Calculated properties

r2SCAN gives orthorhombic Fe₂Pd₃Pt₃ (Fmm2) (remark: doubtful: it includes the strain energy of another functional's geometry) a mixing enthalpy with respect to Pmmm FePd₃ and Pmmm FePt₃ of -41.62 meV per atom.